DFT (r2SCAN) predicts that C49-TiSi₂(131)/Si(111) interface with In substituted for Si (sheet concentration of 1.3×10¹⁴ atoms/cm²) (remark: a nearly equal site gives another shift; an idealized interface; this method failed its lab check) has an energy relative to the main interface site (in place of Si, in the interior of Si) of 1.19 eV, an energy relative to the main interface site (in place of Si, in the sixth atomic layer of Si) of 1.13 eV, an energy relative to the main interface site (in place of Si, in the third atomic layer of Si) of 0.44 eV, an energy relative to the main interface site (in place of Si, in the second atomic layer of Si) of 0.00 eV, an energy relative to the main interface site (in place of Si, in the first atomic layer of Si) of 0.36 eV and an energy relative to the main interface site (in place of Si, in the first atomic layer of C49-TiSi2) of 0.03 eV.